## RbBiTeSe [R3m]
r2SCAN+rVV10 shifted to the HSE06 gap results
refractive index at 589 nm (across c): 4.43
refractive index at 589 nm (along c): 3.45

## RbNaPbO3 [C2/c]
r²SCAN results
distance to the next valence band: 0.00 eV